{"formula": "AgScSi2O6", "sg": "#15", "case": "temp. 600 K", "xc": "r2SCAN meta-GGA", "frequency below which heat is carried (50%) [cm-1]": 167, "frequency below which heat is carried (90%) [cm-1]": 647}
{"formula": "Cd4Al6O12Te", "sg": "#217", "case": "temp. 300 K", "xc": "r2SCAN meta-GGA", "frequency below which heat is carried (50%) [cm-1]": 35, "frequency below which heat is carried (90%) [cm-1]": 220}
{"formula": "PtGeS3", "sg": "#12", "case": "temp. 600 K", "xc": "r2SCAN+rVV10", "frequency below which heat is carried (50%) [cm-1]": 65, "frequency below which heat is carried (90%) [cm-1]": 139}
{"formula": "MnInAlSe4", "sg": "#82", "case": "temp. 600 K", "xc": "r2SCAN+rVV10", "frequency below which heat is carried (50%) [cm-1]": 33, "frequency below which heat is carried (90%) [cm-1]": 62}
{"formula": "CaScAlSiO6", "sg": "P21/c", "case": "at 300 K", "xc": "r2SCAN meta-GGA", "frequency below which heat is carried (50%) [cm-1]": 86, "frequency below which heat is carried (90%) [cm-1]": 241}
{"formula": "SrAlSiH", "sg": "#156", "case": "temp. 300 K", "xc": "r2SCAN meta-GGA", "frequency below which heat is carried (50%) [cm-1]": 79, "frequency below which heat is carried (90%) [cm-1]": 212}
{"formula": "Sr2FeO3Br", "sg": "#129", "case": "temp. 300 K", "xc": "r2SCAN+U+rVV10", "frequency below which heat is carried (50%) [cm-1]": 63, "frequency below which heat is carried (90%) [cm-1]": 295}
{"formula": "FeAuF6", "sg": "R-3", "case": "at 300 K", "xc": "r2SCAN+U", "frequency below which heat is carried (50%) [cm-1]": 48, "frequency below which heat is carried (90%) [cm-1]": 111}
{"formula": "GdMoN3", "sg": "#15", "case": "temp. 600 K", "xc": "r2SCAN meta-GGA", "frequency below which heat is carried (50%) [cm-1]": 49, "frequency below which heat is carried (90%) [cm-1]": 211}
{"formula": "KV5Se8", "sg": "#8", "case": "temp. 600 K", "xc": "r2SCAN meta-GGA", "frequency below which heat is carried (50%) [cm-1]": 40, "frequency below which heat is carried (90%) [cm-1]": 103}
{"formula": "Ba5Ir2O9", "sg": "#150", "case": "temp. 600 K", "xc": "r2SCAN meta-GGA", "frequency below which heat is carried (50%) [cm-1]": 37, "frequency below which heat is carried (90%) [cm-1]": 159}
{"formula": "La2HfO5", "sg": "#62", "case": "temp. 600 K", "xc": "r2SCAN meta-GGA", "frequency below which heat is carried (50%) [cm-1]": 47, "frequency below which heat is carried (90%) [cm-1]": 141}